Simulation summary

transition-state theory on rev-vdW-DF2//r2SCAN+rVV10 predicts that MoCl5 adsorbed on a full inhibitor layer of diethyl disulfide (bound by Et2S2 → 2 C2H5S*; 2.8 per nm²), less one molecule per cell, on bare TiN(100) (1.78 nm² cell, gas at 10 Pa) (remark: not checked against measurements; the adsorbed precursor is ionized, so this holds only at about one per cell; with estimated vibrations) has a log10 of the fractional coverage of physisorbed or chemisorbed intact molecules in equilibrium with the gas at 400 °C, not counting reactions of -3.0.
RPBE//r2SCAN+rVV10 predicts that the reaction Mo(C6H6)2 → Mo(C6H6)* + C6H6* on bare Cu(111) surface (slab cell with a surface area of 0.88 nm²) (remark: r2SCAN+rVV10 missed its lab check on barriers; a lower path may exist; a structure isn't fully relaxed; crowded by its periodic images) has an E_TS relative to the separated reactants of 3.02 eV.
RPBE//r2SCAN+rVV10 predicts that the reaction Ru(tmm)(CO)3 → Ru(tmm)(CO)2* + CO* (Ru(tmm)(CO)3 = tricarbonyl(trimethylenemethane)ruthenium) on bare W-terminated WC(0001) (slab cell with a surface area of 0.88 nm²) (remark: r2SCAN+rVV10 missed its lab check on barriers; a lower path may exist) has an E_TS relative to the separated reactants of -2.83 eV.
transition-state theory on r2SCAN+rVV10 predicts that the reaction Ru(dmbd)(CO)2* + H2 → RuH(dmbd)(CO)2* + H* (with that H on an atom that held the fragment) on amorphous MoO3 with 4.1 OH per nm² (a model of molybdenum's native oxide), carrying the product of Ru(dmbd)(CO)3 → Ru(dmbd)(CO)2* + CO (1.46 nm² cell, gas at 10 Pa) (remark: not checked against measurements; from a constrained structure, not a true saddle; its electronic state is in doubt; one patch of a glass that a learned potential made; the adsorbed and transition states count from slightly different forms of the surface; the precursor's own reaction is doubtful; the reference surface relaxed to a lower form; with estimated vibrations) has an Arrhenius activation energy at 250 °C, relative to the adsorbed state of 0.73 eV, a log10(A / s⁻¹) for the reaction from the adsorbed state at 250 °C of 13.5 and a common logarithm of the forward reaction rate coefficient (per second, from the adsorbed state) at 250 °C of 6.5.
transition-state theory on r2SCAN+rVV10 gives the reaction [C6H6N]* + MoCl5 → Cl* + [C6H6N]MoCl4 at a full inhibitor layer of aniline (bound by aniline + OH* → C6H6N* + H2O; 4.6 per nm²) on hydroxylated monoclinic HfO2(-111) surface with 2.3 terminal and 2.3 bridging OH groups per nm² (1.31 nm² supercell, gas pressure 10 Pa) (remark: not checked against measurements; a higher saddle may lie on the way; an unconfirmed saddle; with estimated vibrations) an Arrhenius activation energy at 400 °C, relative to the adsorbed state of 2.90 eV, a log10(A / s⁻¹) for the reaction from the adsorbed state at 400 °C of 12.0, a common logarithm of the forward reaction rate coefficient (per second, from the adsorbed state) at 400 °C of -9.7, a log10 of the back-reaction rate constant in s⁻¹ at 400 °C of -14.5 and a log10 of the reactive sticking coefficient at 400 °C of -22.2.
transition-state theory on rev-vdW-DF2//r2SCAN+rVV10 predicts that the reaction Hf(MeCp)2Me(OMe) → Hf(MeCp)2(OMe)* + Me* (Hf(MeCp)2Me(OMe) = methoxo(methyl)bis(methylcyclopentadienyl)hafnium) on bare Pt(111) surface (1.07 nm² supercell, gas pressure 10 Pa) (remark: this method missed its lab check on sticking probabilities; a higher saddle may lie on the way; an approximate top, which may be no true saddle; its electronic state is in doubt; the saddle may be that of another motion; with estimated vibrations) has a log10 of the site-normalized net reaction rate in s⁻¹ at 150 °C, with competing channels neglected of 4.1, a log10 of the site-normalized net reaction rate in s⁻¹ at 250 °C, with competing channels neglected of 4.1, a log10 of the site-normalized net reaction rate in s⁻¹ at 350 °C, with competing channels neglected of 4.0 and a log10 of the site-normalized net reaction rate in s⁻¹ at 450 °C, with competing channels neglected of 4.0.
transition-state theory on optB88-vdW//r2SCAN+rVV10 gives the reaction Ru(EtCp)2 → C14H17Ru* + H* (by C-H scission; Ru(EtCp)2 = bis(ethylcyclopentadienyl)ruthenium) at a full inhibitor layer of benzoic acid (bound by PhCOOH → C7H5O2* + ½ H2; 1.9 per nm²), less one molecule per cell, on bare Ru(0001) surface (1.57 nm² supercell, gas pressure 10 Pa) (remark: not checked against measurements; an unconfirmed saddle; the inhibitors move aside, over an unknown barrier; with estimated vibrations) an Arrhenius activation energy at 250 °C, relative to the adsorbed state of 1.09 eV, a common logarithm of the forward reaction rate coefficient (per second, from the adsorbed state) at 250 °C of 2.5 and a log10 of the reactive sticking coefficient at 250 °C of 0.0.
optB88-vdW//r2SCAN+rVV10 predicts that the reaction Ge-H* + MoF6 → Ge-MoF5* + HF on Ge(100)-(2×1) with H-Ge-Ge-H surface dimers (one H per dimer atom) (slab cell with a surface area of 1.28 nm²) (remark: r2SCAN+rVV10 missed its lab check on barriers; an electron probably moves on adsorption; the path was followed in a higher electronic state) has an activation barrier from the adsorbed state of 1.53 eV.
transition-state theory on rev-vdW-DF2//r2SCAN+rVV10 predicts that dicobalt hexacarbonyl tert-butylacetylene adsorbed on a full inhibitor layer of (dimethylamino)trimethylsilane (bound by SiMe3(NMe2) + H* → SiC3H9* + C2H7N; 0.7 per nm²) on methyl-terminated amorphous SiO2 with residual OH (2.8 Si-CH3 and 1.4 OH per nm²), a model of SiOCH (1.45 nm² supercell, gas pressure 10 Pa) (remark: not checked against measurements; one patch of a glass that a learned potential made; the slab may have a lower form; with estimated vibrations) has a log10 of the fractional coverage of physisorbed or chemisorbed intact molecules in equilibrium with the gas at 250 °C, not counting reactions of -9.8.
r2SCAN+rVV10 gives the reaction Hf(NMe2)4 → Hf(NMe2)3* + NMe2* (Hf(NMe2)4 = tetrakis(dimethylamido)hafnium) at a full inhibitor layer of acetone (bound by acetone → C3H5O* + ½ H2; 4.7 per nm²), less one molecule per cell, on bare W(110) (1.48 nm² cell) (remark: not checked against measurements) a reaction energy from the separated reactants to the adsorbed products of -0.47 eV.
r2SCAN+rVV10 predicts that H2 adsorbed on amorphous TiO2 with 4.1 OH per nm², carrying the product of O-H* + Ru(acac)3 → O-Ru(acac)2* + Hacac (slab cell with a surface area of 1.46 nm²) (remark: not checked against measurements; one patch of a glass that a learned potential made; the precursor's own reaction is doubtful) has a ΔE_ads for the molecularly adsorbed state (negative = stable) of -0.14 eV.
HSE06-D3(BJ)//r2SCAN+rVV10 gives the reaction O-H* + HfCp(NMe2)3 → O-Hf(C5H5)(NMe2)2* + HNMe2 (HfCp(NMe2)3 = (cyclopentadienyl)tris(dimethylamido)hafnium) on 4H-SiC(0001) slab with every top-layer silicon atom terminated by one OH group (slab cell with a surface area of 0.98 nm²) (remark: not checked against measurements; on the hexagonally stacked one of this polytype's two terraces) an energy of the separated products relative to the separated reactants of -0.93 eV and a reaction energy between isolated reactants and isolated products, surface annealed of -1.06 eV.
transition-state theory on rev-vdW-DF2//r2SCAN+rVV10 gives the reaction Si(nPr)(OMe)3 → Si(nPr)(OMe)2* + OMe* (Si(nPr)(OMe)3 = trimethoxy(propyl)silane) on bare Co(0001) surface (1.47 nm² supercell, gas pressure 10 Pa) (remark: this method missed its lab check on sticking probabilities; a higher saddle may lie on the way; a lower path may exist) a common logarithm of the forward reaction rate coefficient (per second, from the adsorbed state) at 250 °C of 3.9.
RPBE//r2SCAN+rVV10 gives the reaction Ru(PhEt)(Et-chd) → C16H21Ru* + H* (by C-H scission, with further changes of bonds; Ru(PhEt)(Et-chd) = (1-ethyl-1,4-cyclohexadiene)(ethylbenzene)ruthenium) on bare TiSi2(001) in the C54 phase (slab cell with a surface area of 1.57 nm²) (remark: r2SCAN+rVV10 missed its lab check on barriers; a lower path may exist; crowded by its periodic images; other bonds change too; the slab has a lower form) an E_TS relative to the separated reactants of 0.00 eV.
r2SCAN+rVV10 gives the reaction Ru(dmbd)(CO)3 → Ru(dmbd)(CO)2* + CO* (Ru(dmbd)(CO)3 = tricarbonyl(2,3-dimethylbutadiene)ruthenium) on pristine TiC(100) (slab cell with a surface area of 1.21 nm²) a Ru–C separation at the saddle point for the bond that breaks of 2.56 Å, a lower bound on the magnitude of the imaginary vibrational frequency at the transition state of 50 cm⁻¹ and a zero-point energy difference between the transition state and the separated reactants of 0.01 eV.
r2SCAN+rVV10 predicts that the reaction MoF6 → MoF4* + F* + F* at a full inhibitor layer of (dimethylamino)trimethylsilane (bound by SiMe3(NMe2) → SiC5H14N* + ½ H2; 2.0 per nm²), less one molecule per cell, on bare Mo(110) surface (slab cell with a surface area of 1.54 nm²) (remark: not checked against measurements; from a constrained structure, not a true saddle) has an E_TS relative to the separated reactants of -4.89 eV.
r2SCAN+rVV10 predicts that MoCl5 adsorbed on clean CoSi2(111) surface with Si-Co-Si trilayer termination (slab cell with a surface area of 1.10 nm²) (remark: a lower, reacted state exists) has a d(Cl_ads–Si_surf), shortest of 2.23 Å, a d(Mo_ads–Si_surf), shortest of 2.62 Å, a d(Cl_ads–Co_surf), shortest of 2.43 Å, a largest Mo-Cl bond stretch on adsorption of 14 % and a net Bader charge on the adsorbed molecule of -1.56 e.
r2SCAN+rVV10 predicts that the reaction Si-H* + MoO2(acac)2 → Si-MoO2(acac)* + Hacac (MoO2(acac)2 = bis(acetylacetonato)dioxomolybdenum) on Si(100)-(2×1) with H-Si-Si-H surface dimers (one H per dimer atom) (slab cell with a surface area of 2.36 nm²) (remark: this method missed its lab check on barriers) has an activation barrier from the adsorbed state of 2.12 eV and an E_TS relative to the separated reactants of 1.34 eV.